With B3LYP, we obtain for PtCs2F6 (P-3m1) (+1.5% shear deformation between [1-100] and [11-20]) a computed lowest direct bandgap of 5.061 eV.